Simulation summary

PET-OMat-S (machine-learned potential) gives InGa4PBi4 (R3m) a V/N of 32 Å³ per atom. PBEsol gives MoPdNi2Ge2 (P4mm) (-1.5% uniaxial strain along [001], other dimensions held) a lowest optical phonon frequency at Γ (imaginary shown as negative) of 102.7 cm^-1.